the cleavage of the Si-N bond in SiF3-NHSiH3 (a Si3N4 model cluster) by aqueous F⁻ (2 additional explicit H₂O, etchant at 1 mol L⁻¹, associative reaction path) was studied in ωB97M-V/SMD//B3LYP-D4 (remark: this method missed its lab check), where its electronic energy change from the isolated reactants to intermediate 3 (adduct) equals -141.0 kJ mol⁻¹, its TS4 electronic energy relative to infinitely separated reactants (Si-N bond scission) equals -111.9 kJ mol⁻¹ and its relative electronic energy of the product complex (separated reactants set to zero) equals -133.6 kJ mol⁻¹.
Within ωB97M-V/SMD//B3LYP-D4, the aqueous cleavage of the Si-N bond of SiF3-NHSi(CH3)3 (a cluster model of SiCN) by HF (3 further explicit waters, etchant at 1 mol/L, associative path) (remark: this method missed its lab check) is found to have an electronic energy change from the isolated reactants to intermediate 3 (adduct) of -131.1 kJ mol⁻¹, an electronic energy of the fourth transition state relative to the separated reactants (Si-N breaks and H transfer) of -55.3 kJ/mol and a relative electronic energy of the product complex (separated reactants set to zero) of -142.1 kJ mol⁻¹.
aqueous cleavage of the Ge-O bond in Ge(GeH3)(OH)2-OGeH3 (cluster model of germanium's native oxide) by HF (3 additional explicit H₂O, etchant at 1 mol L⁻¹, associative reaction path) was studied in ωB97M-V/SMD//B3LYP-D4 (remark: this method missed its lab check), where its electronic energy change from the isolated reactants to intermediate 3 (adduct) equals -52.2 kJ mol⁻¹, its TS4 electronic energy relative to infinitely separated reactants (Ge-O bond scission) equals -43.1 kJ mol⁻¹ and its relative electronic energy of the product complex (separated reactants set to zero) equals -48.1 kJ mol⁻¹.
the attack of HF2⁻(aq) that breaks the Ti–O bond of Ti(OSiH3)2(OH)-OSiH3 (a cluster representing titanium silicate) (plus 3 explicit H2O, etchant conc. 1 M, route beginning with attachment of the incoming group to the metal) was studied in ωB97M-V/SMD//B3LYP-D4 (remark: this method missed its lab check; includes the metal's uptake of water; the metal may hold too few waters; forms with a further bridge, which can be much lower, were left out), where its INT3 ΔE_el vs. isolated reactants (bond intact, new non-water group bound to the metal) equals -113.3 kJ mol⁻¹ and its relative electronic energy of the product complex (separated reactants set to zero) equals -118.7 kJ mol⁻¹.